Calculated properties

| Crystal | System | Functional | Remark | Quadrupole coupling C_Q of ¹¹⁵In [MHz] |
|---|---|---|---|---|
| a-InGaZnO4 (low density, 4.75 g/cc) | In atom (bonded to 5 O; 3.46 Å from the defect) at an O vacancy holding one H (charge +1; as H on metal; the missing O was bonded to 2 In and 1 Ga; nearest metals Ga at 1.8 Å, In at 2.3 Å, In at 2.7 Å, Zn at 3.2 Å and In at 3.5 Å) | LAK on r2SCAN geometries | such values missed their lab check, which had only other elements; a learned potential made the glass | -123 |